First-principles data

According to GGA-PBEsol, a (100)-oriented surface of Pt5Cu4 [#139] (12.1 Å film) has a DOS within ~0.2 eV of EF of 0.998 states/eV per atom. According to rev-vdW-DF2, Sc3RhGaAl2Sn2 [#38] has a DOS within ~0.2 eV of EF of 0.333 states/eV per atom. At the WC level, the (111) surface of RhO2 [Pa-3] (8.3 Å film) shows a DOS within ~0.2 eV of EF of 0.793 states/eV per atom. At the r²SCAN level, HfNbTi2C4 [Cm] shows a DOS within ~0.2 eV of EF of 0.221 states/eV per atom. According to BEEF-vdW, a free-standing 2D crystal of TaSn2S6 [#12] (1 layer) has a DOS within ~0.2 eV of EF of 0.184 states/eV per atom. At the r²SCAN level, L21 PrAu2In shows a DOS within ~0.2 eV of EF of 2.069 states/eV per atom, a mean Fermi velocity ⟨vF⟩ of 1.836 10⁵ m/s, a spin polarization around the Fermi energy of 73.42 % and a maximum site-projected spin moment of 2.168 μB. According to rVV10, HfNb2Te6 [#12] has a DOS within ~0.2 eV of EF of 0.561 states/eV per atom, a Voigt–Reuss–Hill shear modulus of 22.61 GPa, an E_VRH of 56.12 GPa and a ν_VRH of 0.241. At the HISS level, a (110)-oriented surface of Au7Ag2In2 [#12] (18.6 Å film) shows a DOS within ~0.2 eV of EF of 0.240 states/eV per atom.